## α-arsenic tritelluride (C2/m), biaxially strained by +2% in the (001) plane
DD-r2SCANH results
theoretical smallest direct gap: 0.637 eV
observed: unstrained As2Te3 (monoclinic, C2/m): band gap = 1.0 eV (0 K)